First-principles data

Q: What does r²SCAN give for HfTi$_{5}$Fe$_{4}$Cu$_{2}$ in I4/mmm, no. 139?
A: The cell volume per atom is 13.7 A^3/atom.